Simulation summary

According to PBE, rhombohedral Ba2EuI6 in R-3 has a total magnetic moment per atom of 0.8 μB/atom.

At the r2SCAN level, cubic Al3Co8Nb4Si in Pm-3m shows a total magnetic moment per atom of 0.6 μB/atom.